Formula & Symmetry & System & Theory & Result \\
\hline
orthorhombic Pd2AgY3Si2Ge & Amm2, No. 38 & uniaxial strain ε = +2% along [100] & SevenNet-0 (machine-learned potential) & energy relative to the unstrained structure 2.130 meV atom⁻¹; σ_uniaxial (tensile > 0) 1.779 GPa \\
orthorhombic SbInO3 & Pnma, No. 62 & applied [010]–[001] shear of +2.4% & PET-OMAD-S (machine-learned potential) & energy relative to the unstrained structure 1.636 meV atom⁻¹; shearing stress (τ) 1.645 GPa \\